Calculated properties

Task: estimate the DFT (PBEsol) result for hexagonal Mn6SiGe2 (P-62m) (remark: without LO-TO splitting).
Answer: maximum zone-center phonon frequency (no LO-TO splitting) 487 1/cm